{"compound": "cubic NbNSe", "space_group": "P2₁3", "method": "r²SCANh", "E_form [eV per atom]": -0.9}